Task: estimate the DFT (r2SCAN) result for a S–O defect pair (S_{C}–O_{i}) in 4H-SiC [P63mc] (polytype 4H, defect charge 0, C position with 4-fold Si coordination at 1.89 Å) (remark: such values missed their lab check; the frozen core may make Si's shifts 10 to 20% too large).
Answer: initial-state Si 2p binding-energy shift from the perfect crystal (mean over 2 atoms 1.7 Å from the defect's centre) 0.38 eV, initial-state Si 2p binding-energy shift from the perfect crystal (one atom 2.7 Å from the defect's centre) -0.11 eV, initial-state Si 2p binding-energy shift from the perfect crystal (one atom 2.8 Å from the defect's centre, the lower in value of 2 sorts there) 0.23 eV, initial-state Si 2p binding-energy shift from the perfect crystal (one atom 2.8 Å from the defect's centre, the higher in value of 2 sorts there) 0.64 eV, initial-state Si 2p binding-energy shift from the perfect crystal (one atom 2.9 Å from the defect's centre) 0.50 eV and initial-state Si 2p binding-energy shift from the perfect crystal (mean over 2 atoms 3.7 Å from the defect's centre) -0.03 eV